Calculated properties

BaMg2Ga2N4 [Cm] by r²SCAN → largest longitudinal e 0.36 C/m², largest longitudinal d 2.0 pC/N, largest shear d 4.0 pC/N, size of hydrostatic d 0.3 pC/N, largest longitudinal g 14.1 mV m/N, largest thickness coupling k2 0.4 %
orthorhombic potassium tetrathioantimonate by r2SCAN+rVV10 and r2SCAN → largest longitudinal e 0.45 C/m², size of hydrostatic d 1.8 pC/N, largest thickness coupling k2 11.3 %
Na3Co(CO3)(PO4) [P21] by r2SCAN+U and HSE06 → largest longitudinal e 0.12 C/m², largest longitudinal d 1.2 pC/N, largest shear d 1.9 pC/N, size of hydrostatic d 0.8 pC/N, largest longitudinal g 20.4 mV m/N, largest thickness coupling k2 0.2 %
Mg₂FeSbO₆ [#146] by r2SCAN+U and HSE06 → largest longitudinal e 0.51 C/m², largest longitudinal d 2.7 pC/N, largest shear d 5.4 pC/N, size of hydrostatic d 0.7 pC/N, largest longitudinal g 23.1 mV m/N, largest thickness coupling k2 0.7 %
Rb2Be2Si2O7 [Pnn2] by r²SCAN → largest longitudinal e 0.05 C/m², largest longitudinal d 0.2 pC/N, size of hydrostatic d 1.0 pC/N, largest longitudinal g 4.3 mV m/N, largest thickness coupling k2 0.0 %, largest shear thickness coupling k2 0.0 %
Cu2ZnHfS4 [I-42m] by r²SCAN → largest longitudinal e 0.11 C/m², largest longitudinal d 1.9 pC/N, largest shear d 3.8 pC/N, size of hydrostatic d 0.0 pC/N, largest longitudinal g 20.7 mV m/N, largest thickness coupling k2 0.1 %
RbZn₂(BO₃)Cl₂ [#155] by r²SCAN → largest longitudinal e 0.12 C/m², largest longitudinal d 2.6 pC/N, largest shear d 6.2 pC/N, size of hydrostatic d 0.0 pC/N, largest longitudinal g 63.4 mV m/N, largest thickness coupling k2 0.4 %
La₃MnO₆ [#36] by r2SCAN+U and HSE06 → largest longitudinal e 0.21 C/m², largest longitudinal d 0.9 pC/N, largest shear d 2.6 pC/N, size of hydrostatic d 2.4 pC/N, largest longitudinal g 5.7 mV m/N, largest thickness coupling k2 0.1 %
Zr₂FePdBi₂ [#122] by r²SCAN → largest longitudinal e 1.26 C/m², largest longitudinal d 13.9 pC/N, largest shear d 38.4 pC/N, size of hydrostatic d 0.0 pC/N, largest longitudinal g 43.2 mV m/N, largest thickness coupling k2 2.8 %
SrSn3Se4 [Pm] by r2SCAN+rVV10 and r2SCAN → largest longitudinal e 1.09 C/m², largest longitudinal d 40.7 pC/N, largest shear d 50.3 pC/N, size of hydrostatic d 23.0 pC/N, largest longitudinal g 94.0 mV m/N, largest shear thickness coupling k2 8.1 %
KCeSiS₄ [#4] by r2SCAN+rVV10 and HSE06 → largest longitudinal e 0.91 C/m², largest longitudinal d 17.6 pC/N, largest shear d 20.0 pC/N, size of hydrostatic d 13.4 pC/N, largest longitudinal g 129 mV m/N, largest thickness coupling k2 11.5 %
ScSnMoO₆ [#102] by PBEsol+U → largest longitudinal e 0.70 C/m², largest longitudinal d 2.1 pC/N, largest shear d 2.3 pC/N, size of hydrostatic d 1.5 pC/N, largest longitudinal g 10.6 mV m/N, largest thickness coupling k2 0.7 %
La₃MnInS₇ [#173] by r2SCAN and HSE06 → largest longitudinal e 1.52 C/m², largest longitudinal d 38.5 pC/N, largest shear d 38.7 pC/N, size of hydrostatic d 15.1 pC/N, largest longitudinal g 156 mV m/N, largest thickness coupling k2 16.0 %
Ba5P2O2 [Ima2] by r2SCAN+rVV10 and r2SCAN → largest longitudinal e 0.87 C/m², largest longitudinal d 26.0 pC/N, largest shear d 34.1 pC/N, size of hydrostatic d 2.1 pC/N, largest longitudinal g 119 mV m/N, largest thickness coupling k2 6.1 %
SrCa2WO6 [R3] by r²SCAN → largest longitudinal e 0.86 C/m², largest longitudinal d 6.9 pC/N, largest shear d 12.5 pC/N, size of hydrostatic d 5.3 pC/N, largest longitudinal g 50.5 mV m/N, largest thickness coupling k2 3.2 %
langasite-type Ca₃Al₃NbSi₂O₁₄ by r²SCAN → largest longitudinal e 0.32 C/m², largest longitudinal d 3.5 pC/N, largest shear d 8.9 pC/N, size of hydrostatic d 0.0 pC/N, largest longitudinal g 26.8 mV m/N, largest thickness coupling k2 0.5 %